| Formula | Space group | Case | Method | Remark | Result | experimental value |
|---|---|---|---|---|---|---|
| CoIrMn₂Pt₄ | P4/mmm | m/n superlattice, m = 1, n = 1 | HSE06 | - | magnetic moment 1.31 μB/atom | - |
| SeTeZr | P3̄m1 | - | LAK | doubtful: it includes the strain energy of another functional's geometry | formation enthalpy -1.20 eV per atom | - |
| AgCdCsSe₂ | I4̄m2 | - | HSE06 | - | mean atomic volume 29.8 A^3/atom | - |
| ZnCN2 | R-3m | - | LDA | - | electron band mass 0.72 m_e | - |
| Cd₃Mg₃S₂Te₄ | Cm | - | PET-OMat-S (machine-learned potential) | - | Hill-averaged shear modulus GH 15.03 GPa; aggregate Young's modulus Y (VRH) 40.04 GPa; VRH Poisson's ratio 0.332; polycrystalline longitudinal elastic wave velocity vl 3.701 km s⁻¹; transverse sound velocity vt of the polycrystalline aggregate 1.856 km s⁻¹; Debye characteristic temperature from elastic data 196.8 K | - |
| CuInSe2 | P-4m2 | - | HSE06 | - | calculated Eg 0.73 eV | CuInSe2 (chalcopyrite, I-42d): band gap = 1.02 eV |
| IrNi₃ | Imm2 | - | SevenNet-0 (machine-learned potential) | - | mean atomic volume 11.9 A^3/atom | - |
| HfSeTe | P3̄m1 | - | r2SCAN+D3(BJ) | - | theoretical density 7.631 g/cm3; mean NN distance 2.734 Å; a 3.858 Å; c lattice constant 13.00 Å; average distance from Hf to its 6 nearest neighbors 2.771 Å | - |
| B₃C₂Gd₂ | Cmmm | - | PBEsol+SOC | - | magnetic moment 2.01 μB/atom | - |
| GeNa₄O₆Si | Cm | m/n superlattice, m = 1, n = 1 | PBEsol+D3 | doubtful: it includes the strain energy of another functional's geometry | formation enthalpy -2.12 eV per atom | - |
| ordered RhAl₀.₅Ga₀.₅ | R3̄m | m/n superlattice, m = 2, n = 2 | PET-MAD-S 1.6 (machine-learned potential) | - | compression modulus 182 GPa | - |
| Fe₄GeSc₄Si₃ | Pm | - | BEEF-vdW | - | average DOS within approximately ±0.4 eV of the Fermi level 1.037 states/eV per atom | - |